{"compound": "C₂₆H₁₆N₂S₂", "space_group": "P1̄", "method": "r²SCAN+rVV10", "distance to the next valence band [eV]": 0.75}
{"compound": "Sm2USe5", "space_group": "Pnma", "method": "r²SCAN+rVV10", "electron density of states mass [m_e]": 1.3, "effective density of conduction states at 300 K [per cm³]": 3.5e+19, "distance to the next conduction band of its spin [eV]": 0.29, "hole mass [m_e]": 1.8, "hole density of states mass [m_e]": 2.8, "effective density of valence states at 300 K [per cm³]": 1.2e+20}
{"compound": "TlMoF₆", "space_group": "C2/m", "method": "r²SCAN+U", "energy above hull [meV/atom]": 6, "density [g/cm³]": 5.18, "formation energy with spin-orbit coupling [eV/atom]": -2.519}
{"compound": "Pt₇SnSi₂", "space_group": "I4/mmm", "method": "r²SCAN", "remark": "metallic, and in good metals electrons carry most of the heat", "bulk over shear modulus": 3.30, "longitudinal sound speed [km/s]": 4.40, "transverse sound speed [km/s]": 2.04, "mean sound speed [km/s]": 2.30, "Debye temperature [K]": 273, "minimum lattice thermal conductivity [W/(m K)]": 0.75}
{"compound": "ScHfPd₂Al₄", "space_group": "Amm2", "method": "r²SCAN", "field gradient Vzz (Sc) [×10²¹ V/m²]": -1.85, "field gradient's asymmetry (Sc)": 0.82, "quadrupole coupling size (Sc) [MHz]": 9.82, "highest NQR line (Sc) [MHz]": 1.95, "field gradient Vzz (Hf) [×10²¹ V/m²]": -12.9, "field gradient's asymmetry (Hf)": 0.65}
{"compound": "Na3Cd2ZrO6", "space_group": "C2/m", "method": "r²SCAN", "site moments (Cd) [μB]": 0.05}
{"compound": "CsCaIBr₂", "space_group": "I4/mcm", "method": "r²SCAN+rVV10", "quadrupole coupling size (Ca) [MHz]": 1.43, "highest NQR line (Ca) [MHz]": 0.306, "field gradient Vzz (I) [×10²¹ V/m²]": 12.8, "field gradient's asymmetry (I)": 0.00, "quadrupole coupling size (I) [MHz]": 212, "highest NQR line (I) [MHz]": 63.7}
{"compound": "BaCu₂Bi₂", "space_group": "P4/nmm", "method": "r²SCAN+rVV10", "field gradient Vzz (Ba) [×10²¹ V/m²]": 2.06, "field gradient's asymmetry (Ba)": 0.00, "quadrupole coupling size (Ba) [MHz]": 11.8, "highest NQR line (Ba) [MHz]": 5.88}
{"compound": "Au3Bi", "space_group": "Pmmn", "method": "r²SCAN", "states at the Fermi level per eV per atom of its element (Au 5d)": 0.10, "states at the Fermi level per eV per atom of its element (Bi 6s)": 0.016, "states at the Fermi level per eV per atom of its element (Bi 6p)": 0.66}
{"compound": "Bi₂MgSnO₆", "space_group": "R3", "method": "r²SCAN", "electron mass (in the ab plane) [m_e]": 0.89, "electron mass (along c) [m_e]": 0.58}
{"compound": "TaFeGa", "space_group": "Imma", "method": "r²SCAN", "magnetisation [T]": 0.63, "spin polarisation at Fermi level [%]": 8}
{"compound": "CsCuZrTeSe₂", "space_group": "Cmcm", "method": "r²SCAN+rVV10", "formation energy [eV per atom]": -1.2}
{"compound": "RhCu3Al4", "space_group": "P4/mmm", "method": "r²SCAN", "mean Bader basin volume (Rh) [Å³]": 22.6, "mean Bader basin volume (Cu) [Å³]": 17.8, "mean Bader basin volume (Al) [Å³]": 7.0}
{"compound": "Y₆TeSe₅", "space_group": "C2/m", "method": "r²SCAN+rVV10", "elastic constant (C46) [GPa]": 34.5}
{"compound": "MgMo₂Ir₃", "space_group": "P4/mmm", "method": "r²SCAN", "mean interband ε2 from 800 to 2500 nm": 37}
{"compound": "Pb₇V₄O₈F₁₈", "space_group": "P2₁/c", "method": "r²SCAN shifted to the HSE06 gap", "onset of direct absorption at 1 per μm [eV]": 3.77, "calculated onset above band gap [eV]": 0.07, "onset of direct absorption at 10 per μm [eV]": 4.41, "direct absorption at 589 nm [per μm]": 0.00, "efficiency of an ideal solar cell 0.5 μm thick by direct absorption [%]": 0.3}